FeNbMo2Se8 [Pmm2] was studied in r²SCAN+rVV10, where its energy of formation equals -0.7 eV/atom.

PtCu8 [I4/mmm] was studied in r2SCAN meta-GGA, where its energy of formation equals -0.1 eV/atom.

Ni9Pt2Sb [P4/mmm] was studied in r2SCAN meta-GGA, where its energy of formation equals -0.1 eV/atom.

Within r²SCAN+U, RhNiBi₂O₆ [P2₁/c] is found to have an energy of formation of -1.2 eV/atom.

Within r2SCAN meta-GGA, elpasolite Cs2KAlF6 [Fm-3m] is found to have an energy of formation of -3.5 eV/atom.

Within r2SCAN meta-GGA, BiKRbO₃ [C2/c] is found to have an energy of formation of -1.3 eV/atom.

Zn₂ZrY [P4/mmm] was studied in r2SCAN meta-GGA, where its energy of formation equals -0.3 eV/atom.

Within r2SCAN meta-GGA, Al₅Au₇Y [Imm2] is found to have an energy of formation of -0.5 eV/atom.